Q: What does DFT (PBEsol) give for a neutral B monovacancy in Ta2FeB2 (space group P4/mbm) (30 atoms/cell)?
A: The maximum displacement of a host atom from its unrelaxed position is 0.079 angstrom.

Task: estimate the r2SCAN meta-GGA result for the neutral Mg self-interstitial in SrMgIrO6 (space group P312) (27 atoms/cell).
Answer: maximum displacement of a host atom from its unrelaxed position 0.235 angstrom

Q: What does DFT (PBEsol) give for the neutral C self-interstitial in Hf5NbAl2C4 (space group P3m1) (36 atoms/cell)?
A: The maximum displacement of a host atom from its unrelaxed position is 0.169 angstrom.

Task: estimate the r2SCAN meta-GGA result for neutral O in an interstitial position in CaIrCoSi2 (space group I-4m2) (25 atoms/cell).
Answer: maximum displacement of a host atom from its unrelaxed position 0.206 angstrom

Task: estimate the r2SCAN meta-GGA result for the neutral Zn self-interstitial in Sr4Zn3Ge (space group Pmm2) (32 atoms/cell).
Answer: maximum displacement of a host atom from its unrelaxed position 0.482 angstrom

Q: What does r2SCAN meta-GGA give for a neutral Hf monovacancy in HfTiMoCu (space group P4mm) (32 atoms/cell)?
A: The maximum displacement of a host atom from its unrelaxed position is 0.066 angstrom.

Task: estimate the r2SCAN meta-GGA result for neutral N in an interstitial position in PdAg (space group P-6m2) (36 atoms/cell).
Answer: maximum displacement of a host atom from its unrelaxed position 0.127 angstrom

Q: What does r2SCAN meta-GGA give for the neutral Ba self-interstitial in BaSrGa4O8 (space group P-31m) (42 atoms/cell)?
A: The maximum displacement of a host atom from its unrelaxed position is 0.919 angstrom.

Task: estimate the r2SCAN meta-GGA result for the neutral Ni self-interstitial in CaNiCu4 (space group P-6m2) (36 atoms/cell).
Answer: maximum displacement of a host atom from its unrelaxed position 0.878 angstrom

Q: What does r2SCAN meta-GGA give for neutral Li in an interstitial position in MgPb6S7 (space group P-1) (28 atoms/cell)?
A: The maximum displacement of a host atom from its unrelaxed position is 0.373 angstrom.

Task: estimate the DFT (PBEsol) result for neutral H in an interstitial position in Ag6TeO8 (space group R-3) (30 atoms/cell).
Answer: maximum displacement of a host atom from its unrelaxed position 0.512 angstrom

Task: estimate the r2SCAN meta-GGA result for the neutral Cs self-interstitial in Cs2IrPdO6 (space group P-3m1) (30 atoms/cell) (remark: not the ground state).
Answer: maximum displacement of a host atom from its unrelaxed position 1.000 angstrom

Task: estimate the r2SCAN meta-GGA result for neutral O in an interstitial position in SrPd6Si4 (space group P-6m2) (33 atoms/cell).
Answer: maximum displacement of a host atom from its unrelaxed position 0.259 angstrom

Task: estimate the HSE06 hybrid DFT result for a neutral O interstitial in Cd5S3Se2 (space group Imm2) (30-atom cell).
Answer: maximum displacement of a host atom from its unrelaxed position 0.661 angstrom

Q: What does r2SCAN meta-GGA give for a neutral Ca interstitial in Ca3YIn12 (space group P4/mmm) (32-atom cell)?
A: The maximum displacement of a host atom from its unrelaxed position is 2.639 angstrom.

Q: What does r2SCAN meta-GGA give for the neutral Pt self-interstitial in BaPtBiO6 (space group P312) (27 atoms/cell)?
A: The maximum displacement of a host atom from its unrelaxed position is 0.316 angstrom.

Task: estimate the r2SCAN meta-GGA result for the neutral Au self-interstitial in Pd3Au8 (space group C2/m) (33 atoms/cell).
Answer: maximum displacement of a host atom from its unrelaxed position 1.740 angstrom

Q: What does r2SCAN meta-GGA give for a neutral Ga monovacancy (site 3 of 3) in Ga3AlNAs3 (space group Pm) (32 atoms/cell)?
A: The maximum displacement of a host atom from its unrelaxed position is 0.408 angstrom.

Q: What does r2SCAN meta-GGA give for a neutral Sr interstitial in SrPdZnGe2 (space group I-4m2) (25-atom cell)?
A: The maximum displacement of a host atom from its unrelaxed position is 2.874 angstrom.

Q: What does r2SCAN meta-GGA give for neutral O in an interstitial position in TiTaW2 (space group F-43m) (32 atoms/cell)?
A: The maximum displacement of a host atom from its unrelaxed position is 0.361 angstrom.

Q: What does r2SCAN meta-GGA give for a neutral Ir monovacancy (site 2 of 3) in Ti6WIr5 (space group Cmmm) (36 atoms/cell)?
A: The maximum displacement of a host atom from its unrelaxed position is 0.083 angstrom.

Q: What does r2SCAN meta-GGA give for neutral H in an interstitial position in CoPt4Ni3Si4 (space group Pm) (24 atoms/cell)?
A: The maximum displacement of a host atom from its unrelaxed position is 0.143 angstrom.

Task: estimate the HSE06+D3 result for the neutral Mg self-interstitial in Mg3CdSn2O6 (space group Pm) (24 atoms/cell).
Answer: maximum displacement of a host atom from its unrelaxed position 1.149 angstrom

Q: What does DFT (PBEsol) give for a neutral Ag interstitial in ScAg2GaS4 (space group I-4) (32-atom cell)?
A: The maximum displacement of a host atom from its unrelaxed position is 0.811 angstrom.

Q: What does r2SCAN meta-GGA give for a neutral Xe interstitial in Hf5IrGa2 (space group Fmmm) (32-atom cell)?
A: The maximum displacement of a host atom from its unrelaxed position is 0.665 angstrom.

Task: estimate the DFT (PBEsol) result for a neutral Bi interstitial in Ca8AuBi5 (space group I-4) (28-atom cell).
Answer: maximum displacement of a host atom from its unrelaxed position 2.799 angstrom

Task: estimate the r2SCAN meta-GGA result for the neutral O self-interstitial in Hg2Zn2OF6 (space group Fd-3m) (44 atoms/cell).
Answer: maximum displacement of a host atom from its unrelaxed position 0.695 angstrom

Task: estimate the r2SCAN meta-GGA result for the neutral Te self-interstitial in AuGa5Te8 (space group C2) (56 atoms/cell).
Answer: maximum displacement of a host atom from its unrelaxed position 1.013 angstrom

Task: estimate the r2SCAN meta-GGA result for neutral H in an interstitial position in Ca2Ir2GaSi (space group P4mm) (24 atoms/cell).
Answer: maximum displacement of a host atom from its unrelaxed position 0.135 angstrom

Task: estimate the r2SCAN meta-GGA result for the neutral P self-interstitial in In7N2PAs4 (space group Imm2) (28 atoms/cell).
Answer: maximum displacement of a host atom from its unrelaxed position 0.973 angstrom

Q: What does r2SCAN meta-GGA give for the neutral Ba self-interstitial in Ba2TiSnO6 (space group Amm2) (30 atoms/cell)?
A: The maximum displacement of a host atom from its unrelaxed position is 0.837 angstrom.

Task: estimate the r2SCAN meta-GGA result for a neutral B interstitial in VS (space group P-6m2) (36-atom cell).
Answer: maximum displacement of a host atom from its unrelaxed position 0.137 angstrom